Computed values

low-density a-InGaZnO4 (ρ = 4.75 g/cm³), Zn atom (bonded to 4 O; 3.92 Å from the defect) at interstitial H (charge +1; as a hydroxyl; nearest metals Ga at 2.4 Å, In at 2.7 Å, Zn at 2.9 Å, In at 2.9 Å and Zn at 3.2 Å) by r²SCAN (remark: not checked against measurements; a learned potential made the glass; without the cell's charged background, about 0.2 eV higher per unit of positive charge; with the core hole its sign may differ) -> Zn 1s binding energy shift without final-state effects, relative to the Zn average in the defect-free film 0.25 eV, change in the atom's initial-state Zn 1s binding energy on introducing the defect 0.08 eV